Simulation summary

compound	space group	case	measured	theory	remark	result
Ba$_2$LuWO$_6$	C2/m	-	-	AM05	-	enthalpy of formation -3.0 eV per atom
In3GaP4	Amm2	-	-	r2SCAN	-	highest Γ-point phonon frequency of the simulation cell 360.7 cm-1; GaP–InP mixing energy (P42/mnm endmembers as reference) 22.10 meV/atom
SrYRu$_2$Si$_2$	P4mm	-	-	PET-OMat-S (machine-learned potential)	-	Voigt–Reuss–Hill shear modulus 38.62 GPa; Young's modulus (Voigt–Reuss–Hill average) 92.00 GPa; single-crystal elastic constant C11 171.8 GPa; single-crystal elastic constant C12 51.25 GPa; single-crystal elastic constant C13 29.26 GPa; single-crystal elastic constant C33 33.22 GPa
Gd2MnCo2	Immm	-	-	HSE06	doubtful: it relaxed to a cell whose proportions differ from the given one's by over 8%	mean atomic volume 21 Å^3/atom
KRbCa2AsSb	P4mm	-	-	LDA	doubtful	average high-frequency dielectric constant 6.340; orientationally averaged refractive index in the long-wavelength limit 2.518
Zr6CB5	P4/mmm	-	-	r2SCAN	-	mean atomic volume 14 Å^3/atom
TiNiCoAl	F$\bar{4}$3m	-	-	HSE06	doubtful: a missing or small moment may come from starting with too little spin, or none	mean atomic volume 12 Å^3/atom
Ti6AgSn	P-6m2	-	-	LDA	doubtful: the average over energy may be far from the value at the Fermi level itself, and can even change the other way	average DOS within approximately ±0.2 eV of the Fermi level 1.268 states/eV per atom
CaLiScIn	F$\bar{4}$3m	-	-	PBEsol	-	incompressibility 43 GPa
Pd$_3$TeS$_2$Se$_3$	P3m1	-	-	LDA (VWN)	-	average DOS within approximately ±0.2 eV of the Fermi level 0.461 states/eV per atom
CsBiS$_2$	R3m	using the TlBiS$_2$ cell parameters	unstrained CsBiS2 (β, CsSbS2 type, P21/c): band gap = 1.43 eV	GW (G0W0@HSE06)	-	theoretical min. direct gap 2.326 eV
ZnO	F$\bar{4}$3m	-	ZnO (zincite, P63mc): size of the birefringence = 0.016 (at 589 nm, natural crystal, 99.63% ZnO)	r²SCAN+D3(BJ)	-	double refraction (n$_e$ − n$_o$) 0.000
NbRhCu	I4mm	-	-	HSE06	doubtful: it includes the strain energy of another functional's geometry	enthalpy of formation -0.3 eV per atom
Pb$_2$GeSn	R$\bar{3}$m	-	-	HSE06	-	mean atomic volume 35 Å^3/atom
Ga$_2$Te$_5$	I4/m	[001] axis strained uniaxially by -1.2%	-	AM05	-	mean atomic volume 31 Å^3/atom
Y2Se3	R-3m	on the lattice of Sc2Se3	-	TPSSh	-	theoretical band gap 1.8 eV
Sc$_2$InAlN$_4$	Cmmm	-	-	HSE06	-	theoretical min. direct gap 2.075 eV
Hf$_2$CuNi	Amm2	-	-	MS0	-	average DOS within approximately ±0.2 eV of the Fermi level 0.926 states/eV per atom; mean Fermi velocity ⟨v$_F$⟩ 2.332 10⁵ m/s
Al2ZrO5	Cmcm	-0.5% biaxial strain in the (001) plane	-	PBEsol	without LO-TO splitting	highest-frequency Γ mode without LO–TO splitting 842 cm-1
ScGaAl$_2$N$_4$	Cmmm	[100] axis strained uniaxially by +0.75%	-	HSE06	-	lowest Γ-point phonon frequency excluding acoustic modes (imaginary reported as negative) 179.3 cm-1
GaBr2I	P-1	at 2 GPa	-	PET-MAD-S 1.6+D3(BJ) (machine-learned potential)	without LO-TO splitting	highest-frequency Γ mode without LO–TO splitting 319 cm-1
LiCuGa$_2$Se$_4$	I$\bar{4}$2m	-	-	PET-OMAD-S (machine-learned potential)	-	incompressibility 52 GPa
Na$_5$Ga$_2$	R$\bar{3}$m	using the Na$_5$Sn$_2$ cell parameters	-	HSE06	-	average DOS within approximately ±0.2 eV of the Fermi level 0.427 states/eV per atom
Ga$_5$Al$_3$N$_7$Sb	P3m1	-	-	r2SCAN	-	theoretical band gap 0.0 eV
Au4AgIn	C2/m	-	-	PET-OMat-S (machine-learned potential)	-	lowest Γ-point phonon frequency excluding acoustic modes (imaginary reported as negative) 47.94 cm-1
Ag$_2$GaBS$_4$	I$\bar{4}$	-	-	PET-OMAD-S (machine-learned potential)	without LO-TO splitting	highest-frequency Γ mode without LO–TO splitting 607 cm-1
KBiS$_2$	P$\bar{3}$m1	-	-	AFQMC	-	energy of cohesion 3.259 eV per atom
NaAuBaTeSe	P2	-	-	r2SCAN	-	calculated density 5.670 g/cm3; mean distance to the closest neighbouring atom 2.757 Å; cell parameter a 7.706 Å; lattice parameter b 5.181 Å; lattice parameter c 8.601 Å; angle between the a and c axes of the conventional cell 105.9 degrees
TaTiC	Cm	-	-	PET-OMat-S (machine-learned potential)	-	mean atomic volume 14 Å^3/atom
PtPdGeSi	Pmn2$_1$	using the PtNiGeSi cell parameters	-	r2SCAN	-	mean distance to the closest neighbouring atom 2.404 Å; mean bond length between the Pd site and its 10 nearest neighbours 2.626 Å
ZrAgGa	C2/m	-	-	PBEsol	-	enthalpy of formation -0.4 eV per atom
monoclinic Ga$_2$S$_3$	-	-	-	PET-OMAD-S (machine-learned potential)	-	Voigt–Reuss–Hill shear modulus 25.22 GPa; Young's modulus (Voigt–Reuss–Hill average) 60.10 GPa; ν$_H$ 0.192; longitudinal sound speed in the polycrystalline material 4.245 km s⁻¹; isotropic aggregate V$_S$ 2.622 km s⁻¹; elastic-constant Debye temperature T$_D$ 310.4 K